rhombohedral LiGeS2 (space group R-3m, rhombohedral) by r2SCAN → crystal density 3.51 g/cm³, energy above the convex hull of competing phases 159 meV atom⁻¹, E_coh 3.53 eV/atom, DOS(EF) 0.31 per eV per atom
triclinic Al2Ge2O7 (space group P-1, triclinic) by DD-r2SCANH with spin-orbit coupling → calculated band-gap energy 6.91 eV
bixbyite In2O3 by r2SCAN+rVV10 → net magnetic moment μ 0.00 μB/atom
rhombohedral Sc2TiB4N (space group R-3m, rhombohedral) by r2SCAN → bulk modulus K 219 GPa
trigonal RaSi4O9 (space group P321, trigonal) by HSE06 → calculated band-gap energy 6.29 eV
orthorhombic PtSiS (space group Pca2_1, orthorhombic) by r2SCAN+rVV10 → net magnetic moment μ 0.00 μB/atom
Ba2CuMoO6 (space group Cmc21) by HSE06 → Heyd–Scuseria–Ernzerhof (HSE06) bulk modulus B 93 GPa, G_HSE06 51 GPa, E (HSE06) 129 GPa
cubic MgPtIn (space group F-43m, cubic) by r2SCAN, from the optical spectrum → Drude plasma frequency 7.21 eV